| formula | case | functional | remark | result |
|---|---|---|---|---|
| monoclinic HfO2(-111) hydroxylated to 2.3 bridged and 2.3 terminal OH groups/nm² | surface O atom (bonded to 2 Hf, and to Hf of the adsorbate; 0.7 Å below the adsorbate-free surface's top heavy atom; one of 2 alike) beside the adsorbed product of the step O-H* + O-HfI3* → (O)2HfI2* + HI (earlier: HfI4 binds at O-H and loses I as HI), coverage 0.76 per nm² | PBEsol ΔSCF on r2SCAN+rVV10 geometries | its lab check passed, but had no case like this; the product may have lower forms | O 1s XPS binding energy referred to the vacuum level of the surface before adsorption and calibrated to a single measured peak 535.34 eV; ΔEB(O 1s) relative to the substrate line -0.01 eV |
| (101) surface of α-cristobalite SiO2 with a single-silanol density of 4.9 nm⁻² | O atom (in CF2O; bonded to C, and to Si of the surface) of reacted COF2 (turned into CHF2O2 (with OH from the slab, on Si)), coverage 0.61 per nm² | HSE06 ΔSCF on r2SCAN+rVV10 geometries | its lab check passed, but had no case like this; other products may be lower | O 1s XPS binding energy referred to the vacuum level of the surface before adsorption and calibrated to a single measured peak 538.95 eV; ΔEB(O 1s) relative to the substrate line 0.99 eV |
| bare Mo(110) | O atom (in C8H10O2Ru; bonded to C, and to 2 Mo of the surface; one of 2 alike) of the adsorbed product of the step Ru(dmbd)(CO)3 → Ru(dmbd)(CO)2* + CO* (dmbd = 2,3-dimethylbutadiene), coverage 0.89 per nm² | r2SCAN ΔSCF on r2SCAN+rVV10 geometries | its lab check passed, but had no case like this; the product may have lower forms | oxygen 1s electron binding energy below the Fermi level after calibration against a single experimental peak 531.25 eV |
| hydroxyl-terminated MgO(111) with 13.1 bridging OH groups per square nanometer | O atom (bonded to O of the surface; accepting 2 H bonds from O) of adsorbed atomic O, coverage 1.09 per nm² | PBEsol ΔSCF on r2SCAN+rVV10 geometries | at best metastable, as a reacted form is lower; less sure, as electrons probably drifted into a level that the hole pulls down | O 1s XPS binding energy referred to the vacuum level of the surface before adsorption and calibrated to a single measured peak 533.78 eV; ΔEB(O 1s) relative to the substrate line 1.42 eV |
| non-crystalline Al2O3 carrying 7.2 OH per nm² of surface | surface O atom (bonded to H and Al, and to Ge of the adsorbate; 0.1 Å below the adsorbate-free surface's top heavy atom) beside intact adsorbed GeCl4, coverage 0.90 per nm² | PBEsol ΔSCF on r2SCAN+rVV10 geometries | its lab check passed, but had no case like this; one small patch, and a learned potential made the glass; the surface is metastable, as it has a lower form; a bond of the surface opens | O 1s XPS binding energy referred to the vacuum level of the surface before adsorption and calibrated to a single measured peak 537.59 eV; ΔEB(O 1s) relative to the substrate line 1.55 eV |
| Si0.5Ge0.5(100) with every Si–Ge dimer saturated by OH (on Si) and H (on Ge), adjacent dimers in a row oppositely oriented | surface O atom (bonded to Si, and to Hf of the adsorbate; level with the adsorbate-free surface's top heavy atom) beside the adsorbed product of the step O-H* + Hf(NMe2)4 → O-Hf(NMe2)3* + HNMe2, coverage 0.82 per nm² | HSE06 ΔSCF on r2SCAN+rVV10 geometries | its lab check passed, but had no case like this; one random arrangement of the alloy; the product may have lower forms | O 1s XPS binding energy referred to the vacuum level of the surface before adsorption and calibrated to a single measured peak 534.85 eV |
| gaseous thionyl chloride (SOCl2) | O atom (bonded to S), isolated molecule | r2SCAN ΔSCF on r2SCAN+rVV10 geometries | - | vacuum-referenced O 1s core-level binding energy calibrated against one experimental peak 539.14 eV; oxygen 1s core-electron binding energy shift (ΔCEBE) from O bonded to 2 H in gaseous H2O -0.76 eV; O 1s XPS shift due to initial-state effects, relative to O with 2 bonded H neighbors in H2O vapor 1.59 eV; screening contribution to the O 1s binding energy shift with respect to O bound to 2 H atoms in gaseous H2O -2.35 eV |
| (0001) face of ruthenium with 25% of its hcp hollows filled by oxygen in a 2×2 superstructure | O atom (bonded to C and Al, and to Ru of the surface) of intact adsorbed AlMe2(OiPr), coverage 0.99 per nm² | PBEsol ΔSCF on r2SCAN+rVV10 geometries | its lab check passed, but had no case like this | oxygen 1s electron binding energy below the Fermi level after calibration against a single experimental peak 530.87 eV |